Computed values

Compound & Space group & Case & Method & Remark & Result \\
\hline
Sr$_{2}$CaAg$_{6}$ & - & (10-10) film, about 7 Å thick ({11-20} on the underlying hexagonal axes), with Au for the outermost Ag & HSEsol & doubtful: the k-mesh, or the interpolation on it, may be too coarse & work function Φ 3.40 eV \\
SrZn$_{2}$F$_{6}$ & P$\bar{3}$1m & - & SevenNet-0 (machine-learned potential) & - & formation energy per atom -2.84 eV per atom \\